{"compound": "Pt₇Si₄", "space_group": "Imm2", "system": "biaxially strained by -0.5% in the (100) plane", "method": "DFT (PBEsol)", "lattice constant a [Å]": 3.754, "lattice constant b [Å]": 11.93, "lattice constant c [Å]": 7.090, "density [g/cm³]": 15.46, "mean distance to the nearest neighbour [Å]": 2.418, "shortest distance from Pt to its first shell of neighbours [Å]": 2.349}
{"compound": "LaYAl₂O₆", "space_group": "P4/mmm", "system": "biaxially strained by +1.5% in the (001) plane", "method": "DFT (PBE)", "computed band gap [eV]": 2.88}
{"compound": "CsCl-type CoFe", "method": "DFT (PBEsol)", "formation energy [eV per atom]": -0.04}
{"compound": "ZrTi3O8", "space_group": "P-4m2", "system": "-1.2% biaxial strain in the (001) plane", "method": "r2SCAN meta-GGA", "computed band gap [eV]": 2.54}
{"compound": "palladium diphosphide", "space_group": "C2/c", "system": "biaxially strained by +1% in the (001) plane", "method": "DFT (PBEsol)", "lattice constant a [Å]": 6.846, "lattice constant b [Å]": 5.904, "lattice constant c [Å]": 5.833, "density [g/cm³]": 5.627, "mean distance to the nearest neighbour [Å]": 2.256, "shortest distance from Pd to its first shell of neighbours [Å]": 2.334, "observed": "unstrained PdP2 (C2/c): density 5.638 g/cm³ (x-ray)"}
{"compound": "ordered AuCuIn₀.₅Al₀.₅", "space_group": "P6̄m2", "method": "DFT (PBE)", "volume [Å³ per atom]": 16.2}
{"compound": "zinc-blende HfC", "space_group": "F-43m", "method": "DFT (PBEsol)", "volume [Å³ per atom]": 15.8}
{"compound": "ZrTaN₂", "space_group": "P3̄m1", "method": "DFT (PBEsol)", "formation energy [eV per atom]": -1.33}
{"compound": "PbZnTe₂", "space_group": "R3̄m", "system": "under 3 GPa", "method": "DFT-LDA", "density of states within about 0.2 eV of the Fermi level [states/eV per atom]": 0.204, "mean Fermi velocity [10⁵ m/s]": 6.578}
{"compound": "Zn₃InScO₆", "space_group": "R3m", "method": "SCAN", "mean electron effective mass [electron masses]": 0.30}
{"compound": "ordered Al₀.₂₅Ga₀.₇₅P", "space_group": "P4̄3m", "system": "biaxially strained by +1.2% in the (001) plane", "method": "DFT (PBEsol)", "density [g/cm³]": 3.656, "mean distance to the nearest neighbour [Å]": 2.367, "shortest distance from P to its first shell of neighbours [Å]": 2.366, "longest distance from P to its first shell of neighbours [Å]": 2.371, "strain normal to the (001) plane [%]": -1.124}
{"compound": "Ca3P2As4Cl4", "space_group": "P3m1", "method": "DFT-LDA", "computed band gap [eV]": 0.00}